wurtzite AlN with Si on 2.08% of the cation sites and C on 2.08% of the anion sites, stress-free, one quasi-random Al47SiCN47 cell, lowest unconstrained path found for polarization reversal in 48 formula units; DFT-r2SCAN (remark: not checked against measurements); energy barrier for polarization reversal 86.4 meV per formula unit